With DD-r2SCAN, we obtain for an Al_{Zn} center in indium gallium zinc oxide (InGaZnO4) [P2/m, monoclinic] (cations ordered, energetically most favourable configuration at each charge) (remark: not checked against measurements) a lowest diagonal component of the elastic dipole tensor in its principal axes, for charge state +1 and a Fermi level at the valence band edge (positive if it swells the crystal) of -7.0 eV, a middle eigenvalue of the elastic dipole tensor, charge state +1, E_F at the valence band maximum (positive for lattice expansion) of -6.2 eV and a largest elastic dipole eigenvalue at charge +1, Fermi energy at the valence-band maximum (positive if the lattice expands) of 0.2 eV.
With HSE06-D3(BJ)//r2SCAN+rVV10, we obtain for the reaction AlI* + F* + HI(g) → AlI2* + HF(g) at a top Al atom (originally bonded to 3 F and 3 O) on fluorinated α-phase Al2O3(0001) with 10.2 F per square nanometre (reconstructed surface, 1.37 nm² cell) (remark: not checked against measurements; a state may be metastable; the starting site has a lower form; the surface has many rebuilt forms, and lower ones may exist) a ligand uptake energy (negative = exothermic) of 0.07 eV.
With RPBE, we obtain for Al replacing Sc at the coincidence interface between Al3Sc(111) and Ti(0001) (antisite density one per 0.87 nm², 1:4 coincidence cell, 0° rotation, Ti strained by -1.6% and -1.6%) (remark: not checked against measurements; an idealized interface, with no sites tried inside the Ti) a segregation energy at the most stable site, relative to a substitutional site in bulk Al3Sc (negative = favorable segregation) of -1.34 eV.
Calculations on B_{Ga}–F_{N} in wurtzite GaN [P63mc, hexagonal] (charge 0, atom: N with 1 B at 1.61 Å and 3 Ga at 1.95 to 2.01 Å, 1.6 Å from the defect) with r2SCAN meta-GGA yield a ground-state Bader charge of N of -1.75 e and a N Bader charge variation ΔQ with respect to the perfect lattice of -0.14 e.
Calculations on the reaction Al(CH2CHCH2)(N(CH3)2)2* → Al(N(CH3)2)2* + CH2CHCH2* on Al/Co-terminated CoAl(110) with harmonic transition-state theory on optB88-vdW//rev-vdW-DF2 (remark: the same calculation in rev-vdW-DF2 missed its lab check on barriers; the program warned about an electronic state) yield a base-10 logarithm of the forward reaction rate constant in s⁻¹ at 200 °C of 7.7, a base-10 logarithm of the forward reaction rate constant in s⁻¹ at 300 °C of 8.8 and a base-10 logarithm of the forward reaction rate constant in s⁻¹ at 400 °C of 9.6.
With optB88-vdW//rev-vdW-DF2, we obtain for the reaction MoOCl4* → MoCl4* + O* on Mo(110) precovered with 7.1 CH3 per nm² (1.12 nm² cell) (remark: the same calculation in rev-vdW-DF2 missed its lab check on clean surfaces' barriers; the layer rearranges into a higher form than its reference, and a lower one may exist; the barrier may be too high, as the path starts above the reactants' lowest state) a barrier height from the adsorbed reactant to the transition state of 0.83 eV.
With optB88-vdW//rev-vdW-DF2, we obtain for the surface dissociation step CH2* + * → CH* + H* on Co/Si-terminated CoSi(100) (remark: not checked against measurements) a Δ_rE for separately adsorbed species of 0.24 eV.
With r2SCAN+rVV10, we obtain for wurtzite Al0.67Sc0.33N with Mg on 18.8% of the cation sites and compensating vacancies on 6.25% of the N sites (stress-free, one quasi-random Al23Sc16Mg9N45 cell) a mean net Bader charge of Al of 2.47 e, a mean net Bader charge of Sc of 1.88 e, a mean net Bader charge of Mg of 1.68 e and a mean net Bader charge of N of -2.27 e.